With r²SCAN, we obtain for cubic Ta₈C₇ (Fm3̄m) (no spin) a formation energy of -0.68 eV/atom. Calculations on rhombohedral LaY₃O₆ (R3) with GGA-PBE yield a density of 5.40 g/cm³, an energy above competing phases of 55 meV/atom and a cohesive energy of 7.04 eV/atom. Calculations on hexagonal CaY₂C (P6₃/mmc) with r²SCAN yield a volume of 27.5 Å³/atom. With GGA-PBEsol, we obtain for tetragonal TlAgCd₂Se₄ (I4̄2m) a net magnetic moment of 0.00 μB/atom.